DFT results

compound, system, functional, remark, Hf Bader charge (ground state) [e], Bader charge of Hf with the core hole (hole charge included) [e]
amorphous HfO2 with 6.7 OH groups/nm², "surface Hf atom (bonded to 6 O, and to N of the adsorbate; 3.2 Å below the adsorbate-free surface's top heavy atom) beside intact adsorbed HNEtMe, surface concentration Γ = 0.84 nm⁻²", r2SCAN on r2SCAN+rVV10 geometries, "one small patch, and a learned potential made the glass", 2.62, 2.76